First-principles data

crystal; case; method; remark; result
t-HfO2:Gd (P42/nmc) with 6.25% Gd on the cation sublattice and 1.56% charge-compensating V_O on the O sublattice; polar-phase (001) in-plane lattice, ε_∥ = +3%, this phase in its lowest-energy epitaxial orientation, single quasirandom Hf30Gd2O63 supercell; r2SCAN+rVV10; "this method missed its lab check; the tetragonal cell is distorted, and is tetragonal only on average"; "tr(ε^S)/3 (static, relative) 26.6; out-of-plane static permittivity at fixed strain, fourfold axis in plane 26.9; lowest principal static κ at fixed strain 17.4; intermediate principal static κ at fixed strain 26.6; ε_max^S (static, largest principal value) 35.8"
perovskite-type CaTiO3 with 2 Ga on the Ti sublattice and 1 vacancy on the O sublattice per 8 formula units; most favorable arrangement found, cell and ions relaxed, space group Pm, pseudo-cubic axes with a ≤ b ≤ c, monodomain fixed-strain response at 0 K; r2SCAN+rVV10 with PBEsol's Born charges and ε∞; "this method missed its lab check; functionals disagree over twofold along one direction; the cell is polar, so this may be a frozen ferroelectric's response; r2SCAN+rVV10 overestimates undoped CaTiO3's permittivity"; "orientationally averaged static dielectric constant 118; total (electronic + ionic) dielectric constant along a 80.5; ε_b(0) 77.3; static dielectric constant along c 197"
ZrO2 in the monoclinic P21/c phase, Y substituting on 3.12% of cation sites and F on 1.56% of anion sites; cell and ions relaxed to zero stress, single Zr31YO63F SQS cell; r2SCAN+rVV10; -; "tr(ε^S)/3 (static, relative) 19.5; lowest principal static κ at fixed strain 16.0; intermediate principal static κ at fixed strain 20.6; ε_max^S (static, largest principal value) 22.0"
La/F co-substituted tetragonal ZrO2 of space group P42/nmc, with La on 12.5% of cation sites and F on 6.25% of anion sites; cell and ions relaxed to zero stress, single Zr28La4O60F4 SQS cell; r2SCAN+rVV10; "this method missed its lab check; the tetragonal cell is distorted, and is tetragonal only on average"; "tr(ε^S)/3 (static, relative) 35.7; lowest principal static κ at fixed strain 22.5; intermediate principal static κ at fixed strain 40.2; ε_max^S (static, largest principal value) 44.3"
monoclinic (P21/c) ZrO2 with Er on 6.25% of the cation sites and compensating vacancies on 1.56% of the O sites; clamped to the polar phase's (001) plane at -2% biaxial strain, in its own lowest orientation, one quasi-random Zr30Er2O63 cell; DFT-PBEsol; not checked against measurements; "tr(ε^S)/3 (static, relative) 19.1; static κ normal to the film at fixed strain, long axis out-of-plane, 2-fold axis in-plane 16.5; average high-frequency dielectric constant ε_∞ 5.24; lowest principal static κ at fixed strain 16.3; intermediate principal static κ at fixed strain 20.0; ε_max^S (static, largest principal value) 21.1"
anatase-phase TiO2 with 2 Bi substituted for Ti and 1 O atom removed in a cell of 8 formula units; lowest-energy config. found, stress = 0, SG P-1, ideal anatase axes, a ≤ b, single domain, const. strain, T = 0 K; DFT-PBEsol; "the same calculation in r2SCAN+rVV10 missed its lab check; the anatase cell is probably only metastable"; "orientationally averaged static dielectric constant 28.5; total (electronic + ionic) dielectric constant along a 24.7; ε_b(0) 32.1; static dielectric constant along c 28.7"
polar orthorhombic (Pca21) ZrO2 with Y on 6.25% of the cation sites and compensating vacancies on 1.56% of the O sites; (111) film, ε_xx = ε_yy = -2%, single SQS cell (Zr30Y2O63); r2SCAN+rVV10; not checked against measurements; "tr(ε^S)/3 (static, relative) 24.4; static dielectric constant normal to the film at fixed strain 24.9; average high-frequency dielectric constant ε_∞ 4.97; low-frequency dielectric constant along [100], the long axis, at constant strain 20.2; static dielectric tensor component ε_22 at constant strain 24.8; ε_c at fixed strain (static, polar axis) 28.3"
P42/nmc HfO2 with 6.25 cation% Ce layered plane by plane into adjacent cation planes normal to the polar phase's c-axis; variable-cell relaxation to zero stress, Hf30Ce2O64 supercell; hybrid DFT (HSE06); "the same calculation in r2SCAN+rVV10 missed its lab check; functionals disagree widely"; "tr(ε^S)/3 (static, relative) 81.2; lowest principal static κ at fixed strain 18.4; intermediate principal static κ at fixed strain 109.6; ε_max^S (static, largest principal value) 115.5"
polar orthorhombic (Pca21) Hf0.5Zr0.5O2 with Sr on 3.12% of the cation sites and compensating vacancies on 1.56% of the O sites; (001) film at -1% biaxial strain, one quasi-random Zr16Hf15SrO63 cell; DFT (r2SCAN); not checked against measurements; "tr(ε^S)/3 (static, relative) 22.9; static dielectric constant normal to the film at fixed strain 24.9; average high-frequency dielectric constant ε_∞ 4.83; low-frequency dielectric constant along [100], the long axis, at constant strain 20.1; static dielectric tensor component ε_22 at constant strain 23.8; ε_c at fixed strain (static, polar axis) 24.9"
polar orthorhombic (Pca21) Hf0.5Zr0.5O2 with Ba on 3.12% of the cation sites and compensating vacancies on 1.56% of the O sites; cell and ions relaxed to zero stress, single Zr16Hf15BaO63 SQS cell; r2SCAN+rVV10; -; "tr(ε^S)/3 (static, relative) 23.3; low-frequency dielectric constant along [100], the long axis, at constant strain 20.6; static dielectric tensor component ε_22 at constant strain 24.4; ε_c at fixed strain (static, polar axis) 25.0"
Zn-doped m-ZrO2 (P21/c), 3.12 cat% Zn, with 1.56% compensating O vacancies; polar-phase (001) in-plane lattice, ε_∥ = 0%, this phase in its lowest-energy epitaxial orientation, single quasirandom Zr31ZnO63 supercell; DFT-PBEsol; not checked against measurements; "tr(ε^S)/3 (static, relative) 20.5; static κ normal to the film at fixed strain, long axis out-of-plane, 2-fold axis in-plane 17.2; average high-frequency dielectric constant ε_∞ 5.28; lowest principal static κ at fixed strain 16.9; intermediate principal static κ at fixed strain 22.0; ε_max^S (static, largest principal value) 22.6"
t-phase HfO2 (space group P42/nmc) with 9.38 cation% Ti; cell and ions relaxed to zero stress, single Hf29Ti3O64 SQS cell; DFT (r2SCAN); "the same calculation in r2SCAN+rVV10 missed its lab check; the tetragonal cell is distorted, and is tetragonal only on average; the cell is held, and may deform if free; linear only in small fields"; "tr(ε^S)/3 (static, relative) 53.1; lowest principal static κ at fixed strain 18.1; intermediate principal static κ at fixed strain 52.3; ε_max^S (static, largest principal value) 88.9"
t-HfO2:Cr (P42/nmc) with 18.8% Cr on the cation sublattice and 4.69% charge-compensating V_O on the O sublattice; cell and ions relaxed to zero stress, single Hf26Cr6O61 SQS cell; r2SCAN+rVV10; "this method missed its lab check; the tetragonal cell is distorted, and is tetragonal only on average"; "tr(ε^S)/3 (static, relative) 23.7; lowest principal static κ at fixed strain 18.8; intermediate principal static κ at fixed strain 25.0; ε_max^S (static, largest principal value) 27.2"
polar orthorhombic Hf0.5Zr0.5O2 with Si substituting for 6.25% of the cations; (111) film, ε_xx = ε_yy = -1%, single SQS cell (Hf15Zr15Si2O64); DFT (r2SCAN); not checked against measurements; "tr(ε^S)/3 (static, relative) 26.7; static dielectric constant normal to the film at fixed strain 27.5; average high-frequency dielectric constant ε_∞ 4.77; low-frequency dielectric constant along [100], the long axis, at constant strain 19.6; static dielectric tensor component ε_22 at constant strain 28.6; ε_c at fixed strain (static, polar axis) 32.0"
Lu-doped m-HfO2 (P21/c), 6.25 cat% Lu, with 1.56% compensating O vacancies; cell and ions relaxed to zero stress, single Hf30Lu2O63 SQS cell; r2SCAN+rVV10; -; "tr(ε^S)/3 (static, relative) 17.0; lowest principal static κ at fixed strain 14.2; intermediate principal static κ at fixed strain 17.7; ε_max^S (static, largest principal value) 19.1"
tetragonal (P42/nmc) ZrO2 with Ce on 6.25% of the cation sites; clamped to the polar phase's (111) plane at +1% biaxial strain, in its own lowest orientation, one quasi-random Zr30Ce2O64 cell; DFT-PBEsol; the same calculation in r2SCAN+rVV10 missed its lab check; "tr(ε^S)/3 (static, relative) 56.8; static ε^S_33 in the film frame, fourfold axis at ~55° to the film normal 40.4; lowest principal static κ at fixed strain 20.5; intermediate principal static κ at fixed strain 53.7; ε_max^S (static, largest principal value) 96.2"